An In atom (bonded to 6 O; 2.61 Å from the defect) at interstitial H (charge +1; as a hydroxyl; nearest metals Ga at 2.4 Å, In at 2.6 Å, In at 2.7 Å, In at 2.9 Å and In at 3.1 Å) in amorphous In-Ga oxide (In:Ga = 3:1) was studied in LAK on r2SCAN geometries (remark: such values missed their lab check, which had only other elements; a learned potential made the glass), where its C_Q(¹¹⁵In) equals 71 MHz.
An In atom (bonded to 6 O at 2.07 to 2.34 Å) in amorphous In-Ga-Zn-O (In:Ga:Zn = 5:1:6) (quenched sample no. 7, free of defects) was studied in HSE06 on r2SCAN geometries (remark: such values missed their lab check, which had only other elements; a learned potential made the glass), where its C_Q(¹¹⁵In) equals 196 MHz.
Within LAK on r2SCAN geometries, an In atom (bonded to 5 O and 1 H; to 6 O without the defect; 2.08 Å from the defect) at an O vacancy holding one H (charge +1; as H on metal; the missing O was bonded to 4 In; nearest metals In at 2.1 Å, In at 2.1 Å, In at 2.4 Å, In at 2.5 Å and Ga at 3.4 Å) in amorphous In-Ga oxide (In:Ga = 2:1) (remark: such values missed their lab check, which had only other elements; a learned potential made the glass) is found to have a C_Q(¹¹⁵In) of -262 MHz.
Within r²SCAN, an In atom (bonded to 6 O; 3.71 Å from the defect) at interstitial H (charge +1; as a hydroxyl; nearest metals Zn at 2.4 Å, In at 2.8 Å, In at 2.8 Å, In at 2.9 Å and In at 3.2 Å) in amorphous In-Zn oxide (In:Zn = 2:1) (remark: such values missed their lab check, which had only other elements; a learned potential made the glass) is found to have a C_Q(¹¹⁵In) of 202 MHz and an asymmetry η_Q of the quadrupole coupling tensor of 0.22.
Within HSE06 on r2SCAN geometries, an In atom (bonded to 5 O at 2.05 to 2.27 Å) in amorphous In-Ga-Zn-O (In:Ga:Zn = 10:1:1) (quenched sample no. 5, free of defects) (remark: such values missed their lab check, which had only other elements; a learned potential made the glass) is found to have a C_Q(¹¹⁵In) of -178 MHz.
Within HSE06 on r2SCAN geometries, an In atom (bonded to 5 O and 1 H; to 6 O without the defect; 2.00 Å from the defect) at an O vacancy holding one H (charge +1; as H on metal; the missing O was bonded to 3 In; nearest metals In at 2.1 Å, In at 2.2 Å, In at 2.9 Å, In at 3.7 Å and In at 3.7 Å) in amorphous In-Ga-Zn oxide (In:Ga:Zn = 4:1:1) (remark: such values missed their lab check, which had only other elements; a learned potential made the glass; the sign means little, as η is near 1) is found to have a C_Q(¹¹⁵In) of -146 MHz.
An In atom (bonded to 6 O; 3.82 Å from the defect) at an O vacancy with one H 2.5 Å away (charge -1; as H on metal; the missing O was bonded to 3 In and 1 Zn; the metals nearest to the vacant site are In at 1.6 Å, In at 1.8 Å, Zn at 2.7 Å, In at 2.7 Å and In at 3.3 Å) in amorphous In-Ga-Zn-O (In:Ga:Zn = 5:1:3) was studied in r²SCAN (remark: such values missed their lab check, which had only other elements; a learned potential made the glass; metals trap two of the electrons, and in HSE06 such forms are almost never as stable as charge +1), where its C_Q(¹¹⁵In) equals -41 MHz and its asymmetry η_Q of the quadrupole coupling tensor equals 0.82.
An In atom (bonded to 6 O; 3.73 Å from the defect) at interstitial H (charge -1; as H on metal; nearest metals In at 1.9 Å, In at 1.9 Å, In at 3.2 Å, In at 3.2 Å and In at 3.5 Å) in amorphous In-Zn oxide (In:Zn = 5:1) was studied in LAK on r2SCAN geometries (remark: such values missed their lab check, which had only other elements; a learned potential made the glass; usually not the lowest form at this charge; includes a lasting rearrangement of the glass), where its C_Q(¹¹⁵In) equals -220 MHz.
An In atom (bonded to 5 O at 2.06 to 2.60 Å) in a-InGaO (In:Ga = 1:2) (quenched sample no. 4, free of defects) was studied in r²SCAN (remark: such values missed their lab check, which had only other elements; a learned potential made the glass), where its C_Q(¹¹⁵In) equals -187 MHz and its asymmetry η_Q of the quadrupole coupling tensor equals 0.26.
An In atom (bonded to 6 O; 2.81 Å from the defect) at interstitial H (charge -1; as H on metal; nearest metals Zn at 1.7 Å, Zn at 2.0 Å, In at 2.0 Å, In at 2.8 Å and Zn at 3.3 Å) in amorphous In-Zn oxide (In:Zn = 1:2) was studied in LAK on r2SCAN geometries (remark: such values missed their lab check, which had only other elements; a learned potential made the glass; it may ionize in a larger cell; usually not the lowest form at this charge), where its C_Q(¹¹⁵In) equals -99 MHz.
Within HSE06 on r2SCAN geometries, an In atom (bonded to 6 O at 2.12 to 2.40 Å) in amorphous In-Ga-Zn-O (In:Ga:Zn = 3:2:1) (quenched sample no. 3, free of defects) (remark: such values missed their lab check, which had only other elements; a learned potential made the glass) is found to have a C_Q(¹¹⁵In) of 166 MHz.
An In atom (bonded to 5 O; 3.60 Å from the defect) at an O vacancy (charge +2; the missing O was bonded to 4 In; nearest metals In at 2.2 Å, In at 2.6 Å, In at 2.7 Å, In at 2.8 Å and In at 3.6 Å) in amorphous In2O3 was studied in r²SCAN (remark: such values missed their lab check, which had only other elements; a learned potential made the glass; includes a lasting rearrangement of the glass), where its C_Q(¹¹⁵In) equals -209 MHz and its asymmetry η_Q of the quadrupole coupling tensor equals 0.73.